Simulation summary

ordered Sn0.5Si0.125Ge0.375 in No. 8 / HSE06 (remark: doubtful: it includes the strain energy of another functional's geometry) / energy of mixing from SnGe and SnSi in the Imm2 structure: 7.814 meV/atom